formula; system; theory; remark; distance from O to its nearest bonded Al neighbour [Å]; O-Al bond length (max) [Å]
bare α-Al2O3(0001); "surface O atom (bonded to 5 Al; 2.2 Å below the adsorbate-free surface's top heavy atom; one of 2 alike) beside the adsorbed product of the step SiH3* → SiH2* + H* (earlier: SiH3(NiPr2) dissociates at its bond to NiPr2), coverage 0.73 per nm²"; r2SCAN+rVV10; the product may have lower forms; 1.87; 2.20